Ba3PbCu4Te8 [I4mm] by HSE06 (remark: doubtful: it includes the strain energy of another functional's geometry) => excess enthalpy over a mechanical mixture of P4/nmm BaCuTe2 and P4/nmm PbCuTe2 -5.698 meV/atom
BaPbCu2Te4 [Imma] by r2SCAN (remark: doubtful: the cell and its end members may not have kept one structure) => excess enthalpy over a mechanical mixture of P4/nmm BaCuTe2 and P4/nmm PbCuTe2 -7.307 meV/atom
BaPb3Cu4Te8 [I4mm] by r2SCAN (remark: doubtful: the cell and its end members may not have kept one structure) => excess enthalpy over a mechanical mixture of P4/nmm BaCuTe2 and P4/nmm PbCuTe2 -5.246 meV/atom